{"compound": "Hf2ZnIn intermetallic", "space_group": "P4/mmm", "method": "r2SCAN meta-GGA", "formation energy [eV/atom]": -0.2}
{"compound": "Ba6Au5 intermetallic", "space_group": "Immm", "method": "r2SCAN meta-GGA", "colour CIELAB (L*)": 69, "colour CIELAB (a*)": -2, "colour CIELAB (b*)": 14, "colour CIELAB (C*)": 14}
{"compound": "Rb2C3O3N3H", "space_group": "Cmcm", "method": "r2SCAN meta-GGA", "hole mass (along c) [m_e]": 7.2, "hole mass (along a) [m_e]": 10, "hole mass (along b) [m_e]": 13}
{"compound": "La5RuPt2 intermetallic", "space_group": "C2/m", "method": "r2SCAN meta-GGA", "states at the Fermi level per eV per atom of its element (La 5d)": 0.76, "states at the Fermi level per eV per atom of its element (La 4f)": 0.080, "states at the Fermi level per eV per atom of its element (Ru 4d)": 0.20, "states at the Fermi level per eV per atom of its element (Pt 5d)": 0.060}
{"compound": "MgZn2Ga3 intermetallic", "space_group": "R-3m", "method": "r2SCAN meta-GGA", "permittivity at 633 nm (ε1)": -37, "permittivity at 633 nm (ε2)": 24}
{"compound": "Sn2Cd2SbP3", "space_group": "C2", "method": "r2SCAN+rVV10", "field gradient Vzz (Cd) [×10²¹ V/m²]": 4.36, "field gradient's asymmetry (Cd)": 0.16, "field gradient Vzz (Sn) [×10²¹ V/m²]": -1.97, "field gradient's asymmetry (Sn)": 0.67, "field gradient Vzz (Sb) [×10²¹ V/m²]": -26.6, "field gradient's asymmetry (Sb)": 0.65}
{"compound": "LiYPtSn intermetallic", "space_group": "F-43m", "method": "r2SCAN+SOC", "valence spin splitting [meV]": 30, "conduction spin splitting [meV]": 8, "conduction spin splitting coefficient α [eV Å]": 0.20}
{"compound": "Ru2AuZn9 intermetallic", "space_group": "P4/mmm", "method": "r2SCAN meta-GGA", "mean Bader charge (Ru) [e]": -0.53, "mean Bader charge (Au) [e]": -0.83, "mean Bader charge (Zn) [e]": 0.21}